Calculated properties

Compound  Space group  Case  Functional  Remark  Result
Si7C  P-43m  -  SCAN  -  density of electronic states g(E) within roughly 0.2 eV on either side of the Fermi level 0.035 states/eV per atom
V3PdCu3Mg  P4mm, tetragonal  -  SCAN  -  density of electronic states g(E) within roughly 0.2 eV on either side of the Fermi level 0.565 states/eV per atom
HfZrTiN3  P3m1, trigonal  (0001) in-plane biaxial strain of +1.5%, no out-of-plane cell relaxation  PW91  -  density of electronic states g(E) within roughly 0.2 eV on either side of the Fermi level 0.369 states/eV per atom
Ca4InBi  P4mm  -  WC  -  density of electronic states g(E) within roughly 0.2 eV on either side of the Fermi level 0.739 states/eV per atom
RuFeBr6  -  sheet, +1.6% biaxial strain in its plane  DFT (PBEsol)  doubtful  density of electronic states g(E) within roughly 0.2 eV on either side of the Fermi level 1.208 states/eV per atom; spin polarization near the Fermi level 25.12 %; largest local magnetic moment (spin contribution) 3.573 Bohr magnetons; strain energy Es 1.582 meV atom⁻¹; mean in-plane 2D stress (positive = tensile) 0.455 N/m
ZrTaNb2N4  R-3m, rhombohedral  at 8 GPa  vdW-DF-cx  -  density of electronic states g(E) within roughly 0.2 eV on either side of the Fermi level 0.381 states/eV per atom
YBi2  Cmcm, orthorhombic  -  DFT (PBEsol)  doubtful  density of electronic states g(E) within roughly 0.2 eV on either side of the Fermi level 0.526 states/eV per atom
Hg2PCl  P3m1  on the lattice of Cd2PCl  PBE+D4  -  density of electronic states g(E) within roughly 0.2 eV on either side of the Fermi level 0.148 states/eV per atom
HfTaTe4  -  sheet, +2% biaxial strain in its plane  DFT (PBEsol)  -  density of electronic states g(E) within roughly 0.2 eV on either side of the Fermi level 0.513 states/eV per atom
Hf2VWMn4  R-3m, rhombohedral  lattice parameters set to Ti2VWMn4 values  DFT (LDA)  -  density of electronic states g(E) within roughly 0.2 eV on either side of the Fermi level 0.584 states/eV per atom
AlBNAs  Pmm2, orthorhombic  -  DFT (PBE)  -  density of electronic states g(E) within roughly 0.2 eV on either side of the Fermi level 0.213 states/eV per atom; mean magnitude of the group velocity on the Fermi surface 7.971 10⁵ m/s
NiAgSnSb  Pmn2_1, orthorhombic  -  DFT (PBE)  -  density of electronic states g(E) within roughly 0.2 eV on either side of the Fermi level 0.527 states/eV per atom